First-principles data

LaIr₅ (P6/mmm, no. 191)
functional: r2SCAN meta-GGA
mean net atomic charge of La from Bader analysis: 1.69 e
mean net atomic charge of Ir from Bader analysis: -0.34 e

Zr₄Nb₂Ga₃C₃ (C2/c, no. 15)
functional: r2SCAN meta-GGA
mean net atomic charge of Zr from Bader analysis: 1.65 e
mean net atomic charge of Nb from Bader analysis: 1.27 e
mean net atomic charge of Ga from Bader analysis: -0.98 e
mean net atomic charge of C from Bader analysis: -2.06 e

Ti2Sn3 (Cmce)
functional: r2SCAN meta-GGA
mean net atomic charge of Ti from Bader analysis: 0.98 e
mean net atomic charge of Sn from Bader analysis: -0.65 e

YSc3S4 (Cmmm)
functional: r2SCAN meta-GGA
mean net atomic charge of Y from Bader analysis: 1.74 e
mean net atomic charge of Sc from Bader analysis: 1.62 e
mean net atomic charge of S from Bader analysis: -1.65 e

SrCaGaAl (Amm2, no. 38)
functional: r2SCAN meta-GGA
mean net atomic charge of Sr from Bader analysis: 1.30 e
mean net atomic charge of Ca from Bader analysis: 1.33 e
mean net atomic charge of Ga from Bader analysis: -2.03 e
mean net atomic charge of Al from Bader analysis: -0.60 e

Ta₃MnRu₄ (Pmmm, no. 47)
functional: r2SCAN meta-GGA
mean net atomic charge of Ta from Bader analysis: 1.28 e
mean net atomic charge of Mn from Bader analysis: 0.68 e
mean net atomic charge of Ru from Bader analysis: -1.13 e

SrCr₂(SeO₃)₄ (P2/m, no. 10)
functional: r²SCAN+U
mean net atomic charge of Sr from Bader analysis: 1.72 e
mean net atomic charge of Cr from Bader analysis: 1.93 e
mean net atomic charge of Se from Bader analysis: 2.09 e
mean net atomic charge of O from Bader analysis: -1.16 e

Ba₂SrGaO (P4/mmm, no. 123)
functional: r²SCAN+rVV10
mean net atomic charge of Ba from Bader analysis: 1.12 e
mean net atomic charge of Sr from Bader analysis: 1.28 e
mean net atomic charge of Ga from Bader analysis: -2.01 e
mean net atomic charge of O from Bader analysis: -1.52 e

Ca3YSb2 (Immm)
functional: r²SCAN+rVV10
mean net atomic charge of Ca from Bader analysis: 1.30 e
mean net atomic charge of Y from Bader analysis: 0.42 e
mean net atomic charge of Sb from Bader analysis: -2.16 e

YNi₄Al (Cmmm, no. 65)
functional: r2SCAN meta-GGA
mean net atomic charge of Y from Bader analysis: 1.71 e
mean net atomic charge of Ni from Bader analysis: -0.86 e
mean net atomic charge of Al from Bader analysis: 1.72 e

Ba₂BiSbTe₅ (Cmc2₁, no. 36)
functional: r²SCAN+rVV10
mean net atomic charge of Ba from Bader analysis: 1.41 e
mean net atomic charge of Bi from Bader analysis: 0.84 e
mean net atomic charge of Sb from Bader analysis: 0.54 e
mean net atomic charge of Te from Bader analysis: -0.84 e

TaV₂Te₆ (C2/m, no. 12)
functional: r²SCAN+rVV10
mean net atomic charge of Ta from Bader analysis: 1.34 e
mean net atomic charge of V from Bader analysis: 1.12 e
mean net atomic charge of Te from Bader analysis: -0.60 e

Cr₂ZnC (P6₃/mmc, no. 194)
functional: r2SCAN meta-GGA
mean net atomic charge of Cr from Bader analysis: 0.93 e
mean net atomic charge of Zn from Bader analysis: -0.32 e
mean net atomic charge of C from Bader analysis: -1.54 e

Ag₃Zn₇Al₂ (P2/m, no. 10)
functional: r2SCAN meta-GGA
mean net atomic charge of Ag from Bader analysis: -0.38 e
mean net atomic charge of Zn from Bader analysis: -0.02 e
mean net atomic charge of Al from Bader analysis: 0.65 e

Pd2PtSb4 (C2/m)
functional: r2SCAN meta-GGA
mean net atomic charge of Pd from Bader analysis: -0.45 e
mean net atomic charge of Pt from Bader analysis: -0.84 e
mean net atomic charge of Sb from Bader analysis: 0.43 e

La₂Ge₂Bi (P4/mbm, no. 127)
functional: r²SCAN+rVV10
mean net atomic charge of La from Bader analysis: 1.40 e
mean net atomic charge of Ge from Bader analysis: -1.10 e
mean net atomic charge of Bi from Bader analysis: -0.62 e

Cs2CrPu3O12 (C2/m)
functional: r²SCAN+U
mean net atomic charge of Cs from Bader analysis: 0.92 e
mean net atomic charge of Cr from Bader analysis: 1.98 e
mean net atomic charge of Pu from Bader analysis: 2.72 e
mean net atomic charge of O from Bader analysis: -1.00 e

CaAg₂F₈ (I422, no. 97)
functional: r2SCAN meta-GGA
mean net atomic charge of Ag from Bader analysis: 1.55 e
mean net atomic charge of Ca from Bader analysis: 1.72 e
mean net atomic charge of F from Bader analysis: -0.60 e

V2(OH)2BrCl (P3m1)
functional: r²SCAN+U+rVV10
mean net atomic charge of V from Bader analysis: 1.48 e
mean net atomic charge of O from Bader analysis: -1.34 e
mean net atomic charge of H from Bader analysis: 0.58 e
mean net atomic charge of Br from Bader analysis: -0.70 e
mean net atomic charge of Cl from Bader analysis: -0.75 e

HgGaCl₃ (P2₁, no. 4)
functional: r²SCAN+rVV10
mean net atomic charge of Hg from Bader analysis: 0.33 e
mean net atomic charge of Ga from Bader analysis: 1.41 e
mean net atomic charge of Cl from Bader analysis: -0.58 e

Ra₂Eu(BO₃)₂ (C2/m, no. 12)
functional: r2SCAN meta-GGA
mean net atomic charge of Ra from Bader analysis: 1.63 e
mean net atomic charge of Eu from Bader analysis: 1.62 e
mean net atomic charge of B from Bader analysis: 2.38 e
mean net atomic charge of O from Bader analysis: -1.61 e

GdPd (Cmcm, no. 63)
functional: r2SCAN meta-GGA
mean net atomic charge of Gd from Bader analysis: 1.48 e
mean net atomic charge of Pd from Bader analysis: -1.48 e

HfZr₂Rh (Cmcm, no. 63)
functional: r2SCAN meta-GGA
mean net atomic charge of Hf from Bader analysis: 0.80 e
mean net atomic charge of Zr from Bader analysis: 0.68 e
mean net atomic charge of Rh from Bader analysis: -2.16 e

Sc₆Zn₅Sn (Cmmm, no. 65)
functional: r2SCAN meta-GGA
mean net atomic charge of Sc from Bader analysis: 1.42 e
mean net atomic charge of Zn from Bader analysis: -1.35 e
mean net atomic charge of Sn from Bader analysis: -1.75 e

Zr2PdCu3In2 (P-4m2)
functional: r2SCAN meta-GGA
mean net atomic charge of Zr from Bader analysis: 1.52 e
mean net atomic charge of Pd from Bader analysis: -1.14 e
mean net atomic charge of Cu from Bader analysis: -0.64 e
mean net atomic charge of In from Bader analysis: 0.01 e

Sc₂Pt₂Ga₃Si (Cm, no. 8)
functional: r2SCAN meta-GGA
mean net atomic charge of Sc from Bader analysis: 1.60 e
mean net atomic charge of Pt from Bader analysis: -1.79 e
mean net atomic charge of Ga from Bader analysis: 0.06 e
mean net atomic charge of Si from Bader analysis: 0.20 e

Sr₂NiPd₃Ge₄ (P4̄m2, no. 115)
functional: r2SCAN meta-GGA
mean net atomic charge of Sr from Bader analysis: 1.41 e
mean net atomic charge of Ni from Bader analysis: -0.23 e
mean net atomic charge of Pd from Bader analysis: -0.75 e
mean net atomic charge of Ge from Bader analysis: -0.08 e

FeAgGa (P4/nmm, no. 129)
functional: r2SCAN meta-GGA
mean net atomic charge of Fe from Bader analysis: 0.05 e
mean net atomic charge of Ag from Bader analysis: -0.12 e
mean net atomic charge of Ga from Bader analysis: 0.07 e

Ti(TeO3)2 (P21/c)
functional: r2SCAN meta-GGA
mean net atomic charge of Ti from Bader analysis: 2.41 e
mean net atomic charge of Te from Bader analysis: 2.42 e
mean net atomic charge of O from Bader analysis: -1.21 e

Gd₂Rh₂Cd (Immm, no. 71)
functional: r2SCAN meta-GGA
mean net atomic charge of Gd from Bader analysis: 1.45 e
mean net atomic charge of Rh from Bader analysis: -1.34 e
mean net atomic charge of Cd from Bader analysis: -0.23 e

LiMnFeF6 (P321)
functional: r²SCAN+U
mean net atomic charge of Li from Bader analysis: 0.93 e
mean net atomic charge of Mn from Bader analysis: 1.69 e
mean net atomic charge of Fe from Bader analysis: 2.12 e
mean net atomic charge of F from Bader analysis: -0.79 e

C₁₂H₈N₄NiO₂ (P2₁/c, no. 14)
functional: r²SCAN+rVV10
mean net atomic charge of Ni from Bader analysis: 1.27 e
mean net atomic charge of C from Bader analysis: 0.41 e
mean net atomic charge of O from Bader analysis: -1.22 e
mean net atomic charge of N from Bader analysis: -1.10 e
mean net atomic charge of H from Bader analysis: 0.08 e